| formula | space group | case | theory | remark | highest optical phonon frequency at Γ [cm^-1] |
|---|---|---|---|---|---|
| RhIr2Mg3 | P4/mmm, No. 123 | lattice fixed to that of RhNi2Mg3 | MACE-MPA-0 (machine-learned potential) | without LO-TO splitting | 333 |
| Sr2CdI6 | P-31m, No. 162 | pressure: 4.5 GPa | MACE-MPA-0+D3(BJ) (machine-learned potential) | without LO-TO splitting | 165 |
| Ba2RuRhPb2 | P-4m2, No. 115 | - | hybrid DFT (HSE06) | without LO-TO splitting | 173 |
| FeGa2Al6 | P-62m, No. 189 | - | hybrid DFT (HSE06) | without LO-TO splitting | 321 |
| Ti3Mo2Si2C7 | R3m, No. 160 | -1.5% (0001) biaxial strain | DFT-PBEsol | without LO-TO splitting | 804 |
| BaGa | R-3m, No. 166 | ε_[11-20] = -3%, uniaxial | DFT-PBEsol | without LO-TO splitting | 229 |
| Ca2MoO5 | C2 | at 6 GPa | hybrid DFT (HSE06) | without LO-TO splitting | 861 |
| stannite copper zinc germanium selenide | - | ε_[100] = -3.6%, uniaxial | DFT-PBEsol | without LO-TO splitting | 264 |
| Ba2IrO4 | I4/mmm, No. 139 | +1% (110) biaxial strain | PET-MAD-S 1.6 (machine-learned potential) | without LO-TO splitting | 554 |
| TaRhPb | F-43m | - | DFT-PBEsol | without LO-TO splitting | 207 |
| TaW2C2 | Immm, No. 71 | - | DFT-PBEsol | without LO-TO splitting | 717 |
| CsLuRuH6 | F-43m, No. 216 | - | DFT-PBEsol | without LO-TO splitting | 1734 |
| CaLi4P2 | R-3m, No. 166 | - | MACE-MPA-0 (machine-learned potential) | without LO-TO splitting | 440 |
| Ba2Zn2As2O | I4/mmm, No. 139 | - | DFT (r2SCAN) | without LO-TO splitting | 369 |
| K3Nb2BiO9 | P-3m1, No. 164 | - | DFT-PBEsol | without LO-TO splitting | 840 |
| Cu2Al3 | P-3m1 | +2% uniaxial strain along [11-20], other dimensions held | hybrid DFT (HSE06) | without LO-TO splitting | 342 |